[PET-OMat-S (machine-learned potential)] MgCd4S2Se3 (R3m): C44 = 14.23 GPa, ν_VRH = 0.347, polycrystalline longitudinal elastic wave velocity v_l = 3.865 km s⁻¹, transverse sound velocity v_t of the polycrystalline aggregate = 1.869 km s⁻¹, Debye characteristic temperature from elastic data = 206.7 K
[DFT (PBEsol)] ilmenite-type ZnTiO3 (R-3), +1% uniaxial strain along [0001]: directional harmonic mean hole mass ⟨1/m_h*⟩⁻¹ = 1.393 m0, strain energy per atom = 0.566 meV atom⁻¹, uniaxial normal stress (compression negative) = 2.064 GPa
[HSE06 hybrid DFT] FeTa2TeS5 (Cm): DOS within ~0.2 eV of E_F = 0.074 states/eV per atom, spin polarisation near the Fermi level = 30.06 %, maximum site-projected spin moment = 2.642 μB
[PET-OMAD-S (machine-learned potential)] niobium molybdenum oxide (Nb2MoO6) (P-31c): max. Γ phonon freq. (computed cell) = 750.0 1/cm, relative energy vs. the P-31m ordering with 67% heteroatomic pairs = -109.5 meV atom⁻¹